First-principles data

Sn2GeSi [I-42d], neutral missing germanium atom, 32-atom simulation cell by r2SCAN => mean outward displacement of first-shell atoms from the defect site -0.264 Å, maximum atomic displacement in the host lattice 0.282 Å
Ca3V2O8 [C2/m] by HSE06 => calculated maximum bandgap in the neighbourhood of the Fermi energy 5.165 eV, calculated gap between the highest occupied and lowest unoccupied levels 5.165 eV; vs lab value: Ca3V2O8 (R3c): optical gap = 3.5 eV (fundamental absorption boundary, optical absorption)
ZrTe3 [P21/m], sheet, 2 layers by LDA => electronic DOS in a window of about ±0.2 eV centered on the Fermi energy 0.300 states/eV per atom
SrMgPt2Zn [I-4m2], yttrium substituting for strontium, sublattice concentration 1/5 by PET-OMAD-S (machine-learned potential) => energy of substitution -0.53 eV
CsFe2Se3 [Cmcm], (110) surface, 22.1 Å film by HSE06 => calculated bandgap 0.00 eV
Ba2PoMnO6 [Fm-3m] by r2SCAN (remark: not the ground state) => m_h* (harmonic average over directions) 0.157 m0, largest single-site spin moment (m_max) 2.736 Bohr magnetons
Pd3Te4 [R-3m] by r2SCAN => a-axis length 4.042 Å, lattice parameter c 35.50 Å, crystal density 8.227 g/cm³, mean distance to the closest neighbouring atom 2.661 Å, shortest nearest-neighbor distance 2.628 Å
Ca3PtAl3Sn2, slab cut parallel to the (10-10) plane, about 12 Å thick, orientation given in the ordered crystal's axes, with strontium in place of the outermost calcium by PBEsol => mean distance to the closest neighbouring atom 2.820 Å, geometric thickness (center to center of the outermost atoms) 11.76 Å, distance from a substituent to the closest unsubstituted atom of the slab 3.054 Å
MgPd2Zn [I4/mmm], neutral Zn vacancy, 32-atom cell by PBEsol => electronic DOS in a window of about ±0.4 eV centered on the Fermi energy 0.245 states/eV per atom
Sc7Cl12 [R-3], In substituting for Sc (6-fold site), 1 in 14 by r2SCAN => electronic DOS in a window of about ±0.4 eV centered on the Fermi energy 0.673 states/eV per atom
Hf2ZrTi2S10 [C2/m], free-standing 2D crystal, 2-layer by LDA => valence band maximum below the vacuum level 6.33 eV
Sr2Sn3O8 [C2/m] by HSE06 => calculated bandgap 4.07 eV
NbCo3NiAg [R3m] by PBEsol => bulk modulus B_0 218 GPa
Y3LuSc4In2N10 [C2] by r2SCAN (remark: doubtful) => average electron effective mass 0.42 m0
Mg2NiAg [P4/mmm] by SG4 => electronic DOS in a window of about ±0.4 eV centered on the Fermi energy 0.415 states/eV per atom
Pt2Au3Ag2 [C2/m], (100) facet, 9.5 Å thick film by PBEsol => work function Φ 5.34 eV